Simulation summary

Crystal  Space group  System  Functional  Density of states within about 0.2 eV of the Fermi level [states/eV per atom]  Energy relative to the unstrained cell [meV/atom]  Uniaxial stress, positive in tension [GPa]
TiCr3Al2C2  P3m1  uniaxial strain ∥ [11-20]: +1%  DFT (PBEsol)  0.598  1.072  3.081